Formula & Space group & System & Method & Result \\
\hline
(11$\bar{2}$0)-oriented rhombohedral RbRuF$_{6}$ surface & R$\bar{3}$m & 3.9 Å thick layer & HSE06 & specific surface energy 0.08 J/m² \\
tetragonal Nb$_{4}$Ru$_{5}$Zn & P4/mmm & neutral antisite Nb on the Ru sublattice (next to 8 Nb and 6 Ru), 40-atom supercell & r2SCAN+D3(BJ)-ATM & DOS within ~0.4 eV of E$_{F}$ 0.785 states/eV per atom \\